DFT results

PBE0-D3(BJ)//ωB97X-D3(BJ) gives gaseous Co(OSi(OH)3)Cp an energy of the S = 1/2 state relative to the S = 3/2 state of 38.3 kJ/mol.